Calculated properties

1. O-precovered Mo(110) (θ = 0.5 ML, threefold hollows, 2×1 structure), Mo(CO)6 adsorbed, simulation cell cross-section 1.12 nm²: r²SCAN+rVV10 shortest distance from the molecule's C to the surface's Mo 1.99 Å, shortest distance from the molecule's O to the surface's Mo 2.22 Å, elongation of the molecule's most stretched Mo-C bond on adsorption 15 %, net Bader charge of the adsorbed molecule -0.84 e